First-principles data

AgInTeSe (space group Cc), (110) surface, ending in Ag over Te and, on the other side, ending in Te over In; r2SCAN+rVV10; average surface energy: 0.42 J m⁻²; half the trace of the mean surface stress tensor (tensile positive): 0.4 N/m
BaS4Tb2 (space group Pnma, #62), (001)-oriented surface, S-terminated, with BaS beneath, from the bulk band edges; HSE06 hybrid DFT (remark: 4f levels left out); VBM depth below vacuum: 6.20 eV